DFT results

At the r2SCAN+rVV10 level, TlC19F5 (space group P3) shows a D_calc of 3.24 g/cm^3, an E_compound − E_competing phases of 29 meV atom⁻¹ and an energy of cohesion of 6.66 eV/atom.

According to DFT-r2SCAN, V2Fe4ZnGe (space group No. 123) has an E_f of -0.02 eV/atom.

According to DFT-PBE, CaAuP (space group No. 194) has a D_calc of 6.99 g/cm^3, an E_compound − E_competing phases of -110 meV atom⁻¹, an energy of cohesion of 3.72 eV/atom and a D(E_F) of 0.08 per eV per atom.

At the r2SCAN+rVV10 level, Ca4ZnInS4 (space group No. 139) shows a theoretical band-gap energy of 0.00 eV.

At the DFT-r2SCAN level, NbGaSi (space group No. 153) shows an E_f of -0.34 eV/atom.

At the r2SCAN+U level, pyrochlore FeF3 shows a max. atomic moment of 4.10 μ_B, a μ_0M of 0.00 T and a min(E_non-FM) − E_FM of -83.5 meV per magnetic atom. Measurements on it find an ordered moment of 3.32 μB (pyrochlore, for Fe, neutron diffraction). Measurements on FeF3 (R-3c) find a saturation magnetisation of 0.004 T (300 K, weak ferromagnetic moment).

At the r2SCAN+U level, spinel LiV2O4 (element: Li) shows a V_avg for Li intercalation of 2.41 V.

According to DFT-HSE06, SrHf3O4N2 (space group P1) has a theoretical minimum direct energy gap of 5.00 eV.